Computed values

Within transition-state theory on rev-vdW-DF2//r2SCAN+rVV10, the reaction [C4H7O]* + Mo(cht)(CO)3 → [C4H7O]Mo(cht)(CO)2* + CO (Mo(cht)(CO)3 = tricarbonyl(cycloheptatriene)molybdenum) at a full inhibitor layer of butanal (bound by butanal → C4H7O* + ½ H2; 5.9 per nm²) on clean molybdenum (110) surface (A = 1.54 nm², P = 10 Pa) (remark: not checked against measurements; from a constrained structure, not a true saddle; the final products' energy is unknown; with estimated vibrations) is found to have a log10 of the net rate per site in s⁻¹, ignoring competing reactions (150 °C) of -47.0, a log10 of the net rate per site in s⁻¹, ignoring competing reactions (250 °C) of -38.9 and a log10 of the net rate per site in s⁻¹, ignoring competing reactions (350 °C) of -33.3.

The reaction Mo(cht)(CO)3 → Mo(cht)(CO)2* + CO (Mo(cht)(CO)3 = tricarbonyl(cycloheptatriene)molybdenum) at a full inhibitor layer of acetylacetone (enol) (bound by Hacac + OH* → C5H7O2* + H2O; 3.6 per nm²) on amorphous Al2O3 with 7.2 OH per nm² (1.11 nm² cell, gas at 10 Pa) was studied in transition-state theory on ωB97M-V//r2SCAN+rVV10 (remark: not checked against measurements; a surface atom is drawn up, over an unknown barrier; an unconfirmed saddle; one patch of a glass that a learned potential made; the slab has a lower form; with estimated vibrations), where its log10 of the net rate per site in s⁻¹, ignoring competing reactions (150 °C) equals -23.6, its log10 of the net rate per site in s⁻¹, ignoring competing reactions (250 °C) equals -19.5 and its log10 of the net rate per site in s⁻¹, ignoring competing reactions (350 °C) equals -16.7.

Within transition-state theory on HSE06-D3(BJ)//r2SCAN+rVV10, the reaction O-H* + MoO2Cl2 → O-MoO2Cl* + HCl at a full inhibitor layer of acetylacetone (enol) (bound by Hacac → C5H7O2* + H*; 0.7 per nm²) on a-SiO2 (4.1 OH/nm²) (A = 1.45 nm², P = 10 Pa) (remark: not checked against measurements; one patch of a glass that a learned potential made; the slab has a lower form; with estimated vibrations) is found to have a log10 of the net rate per site in s⁻¹, ignoring competing reactions (250 °C) of 1.7, a log10 of the net rate per site in s⁻¹, ignoring competing reactions (400 °C) of 1.3 and a log10 of the net rate per site in s⁻¹, ignoring competing reactions (550 °C) of 1.1.

Within transition-state theory on rev-vdW-DF2//r2SCAN+rVV10, the reaction Ru(dmbd)(CO)3 → Ru(dmbd)(CO)2* + CO* (Ru(dmbd)(CO)3 = tricarbonyl(2,3-dimethylbutadiene)ruthenium) at a full inhibitor layer of butanal (bound by butanal → C4H7O* + ½ H2; 3.8 per nm²), less one molecule per cell, on clean ruthenium (0001) surface (A = 1.57 nm², P = 10 Pa) (remark: not checked against measurements; a higher saddle may lie on the way; an unconfirmed saddle; the inhibitors move aside, over an unknown barrier; the rate leaves out the wait in a deeper state, so may be far too fast; with estimated vibrations) is found to have a log10 of the net rate per site in s⁻¹, ignoring competing reactions (150 °C) of 4.2, a log10 of the net rate per site in s⁻¹, ignoring competing reactions (250 °C) of 4.1 and a log10 of the net rate per site in s⁻¹, ignoring competing reactions (350 °C) of 3.9.

Within transition-state theory on r2SCAN+rVV10, the reaction Ru(tmm)(CO)3 → Ru(tmm)(CO)2* + CO* (Ru(tmm)(CO)3 = tricarbonyl(trimethylenemethane)ruthenium) at a full inhibitor layer of butylphosphonic acid (bound by BuPO3H2 → PC4H10O3* + ½ H2; 5.6 per nm²), less one molecule per cell, on bare TiN(100) (1.78 nm² cell, gas at 10 Pa) (remark: not checked against measurements; from a constrained structure, not a true saddle; the final products' energy is unknown; with estimated vibrations) is found to have a log10 of the net rate per site in s⁻¹, ignoring competing reactions (150 °C) of -42.2, a log10 of the net rate per site in s⁻¹, ignoring competing reactions (250 °C) of -34.6 and a log10 of the net rate per site in s⁻¹, ignoring competing reactions (350 °C) of -29.4.

The reaction [C6H4N3]H* + Hf(NMe2)4 → [C6H4N3]Hf(NMe2)3* + HNMe2 (Hf(NMe2)4 = tetrakis(dimethylamido)hafnium) at a full inhibitor layer of benzotriazole (bound by benzotriazole → C6H5N3*; 2.0 per nm²) on clean tungsten (110) surface (A = 1.48 nm², P = 10 Pa) was studied in transition-state theory on rev-vdW-DF2//r2SCAN+rVV10 (remark: not checked against measurements; with estimated vibrations), where its log10 of the net rate per site in s⁻¹, ignoring competing reactions (150 °C) equals 1.6, its log10 of the net rate per site in s⁻¹, ignoring competing reactions (250 °C) equals 0.0 and its log10 of the net rate per site in s⁻¹, ignoring competing reactions (350 °C) equals -1.1.

The reaction Mo(CO)6 → MoC6O6(NH2)* (in which the surface's Si-N bond parts, with what it took from the surface in brackets) at a full inhibitor layer of hexafluoroacetylacetone (enol) (bound by Hhfac + NH2* → C5HO2F6* + NH3; 1.7 per nm²) on NH2/NH-terminated amorphous Si3N4 (4.3 NH2/nm², 4.3 NH/nm²) (A = 1.16 nm², P = 10 Pa) was studied in transition-state theory on rev-vdW-DF2//r2SCAN+rVV10 (remark: not checked against measurements; its edge-sharing tetrahedra may be unusually reactive; one patch of a glass that a learned potential made; the product can fall back, so it assumes a further step that takes 1 s; the slab has a lower form; with estimated vibrations), where its log10 of the net rate per site in s⁻¹, ignoring competing reactions (150 °C) equals -17.6, its log10 of the net rate per site in s⁻¹, ignoring competing reactions (250 °C) equals -15.5 and its log10 of the net rate per site in s⁻¹, ignoring competing reactions (350 °C) equals -15.1.

The reaction O-H* + Hf(MeCp)2Me(OMe) → O-Hf(MeCp)2(OMe)* + CH4 (Hf(MeCp)2Me(OMe) = methoxo(methyl)bis(methylcyclopentadienyl)hafnium) at a full inhibitor layer of bis(dimethylamino)dimethylsilane (bound by SiMe2(NMe2)2 + H* → SiC4H12N* + C2H7N; 1.7 per nm²), less one molecule per cell, on a-HfO2 (6.7 OH/nm²) (A = 1.19 nm², P = 10 Pa) was studied in transition-state theory on rev-vdW-DF2//r2SCAN+rVV10 (remark: not checked against measurements; a spectator ligand has slipped on or left its metal; one patch of a glass that a learned potential made; with estimated vibrations), where its log10 of the net rate per site in s⁻¹, ignoring competing reactions (150 °C) equals -11.2, its log10 of the net rate per site in s⁻¹, ignoring competing reactions (250 °C) equals -10.0 and its log10 of the net rate per site in s⁻¹, ignoring competing reactions (350 °C) equals -9.1.

Within transition-state theory on optB88-vdW//r2SCAN+rVV10, the reaction [C4H4N]* + HfCp(NMe2)3 → NMe2* + [C4H4N]Hf(C5H5)(NMe2)2* (HfCp(NMe2)3 = (cyclopentadienyl)tris(dimethylamido)hafnium) at a full inhibitor layer of pyrrole (bound by pyrrole → C4H4N* + ½ H2; 4.0 per nm²) on clean copper (111) surface (A = 1.48 nm², P = 10 Pa) (remark: not checked against measurements; a surface atom is drawn up, over an unknown barrier; from a constrained structure, not a true saddle; the product can fall back, so it assumes a further step that takes 1 s; with estimated vibrations) is found to have a log10 of the net rate per site in s⁻¹, ignoring competing reactions (150 °C) of -10.2, a log10 of the net rate per site in s⁻¹, ignoring competing reactions (250 °C) of -11.2 and a log10 of the net rate per site in s⁻¹, ignoring competing reactions (350 °C) of -11.9.